Task: estimate the HSE06 result for KCrW2O8 in No. 164.
Answer: sizes of the largest moments within atomic spheres (Cr) 2.41 μB

Q: What does HSE06 give for Fr2CeAgCl6 in No. 225?
A: The sizes of the largest moments within atomic spheres (Ce) is 0.98 μB.

Task: estimate the HSE06 result for Na2AlCrF8 in No. 65.
Answer: sizes of the largest moments within atomic spheres (Cr) 2.39 μB

Task: estimate the HSE06 result for Sr6MnO8 in No. 225.
Answer: sizes of the largest moments within atomic spheres (Mn) 2.88 μB

Q: What does HSE06 give for Ca2AlRhO6 in No. 12?
A: The sizes of the largest moments within atomic spheres (Rh) is 0.96 μB and the sizes of the largest moments within atomic spheres (O) is 0.13 μB.

Q: What does HSE06 give for Cu2FeO4 in Imma?
A: The sizes of the largest moments within atomic spheres (Fe) is 4.02 μB, the sizes of the largest moments within atomic spheres (Cu) is 1.05 μB and the sizes of the largest moments within atomic spheres (O) is 0.43 μB.

Q: What does HSE06 give for Fe7Si2O12 in No. 15?
A: The sizes of the largest moments within atomic spheres (Fe) is 3.89 μB and the sizes of the largest moments within atomic spheres (O) is 0.13 μB.

Task: estimate the HSE06 result for LaNiRhAs2 in P4/nmm.
Answer: sizes of the largest moments within atomic spheres (Rh) 0.30 μB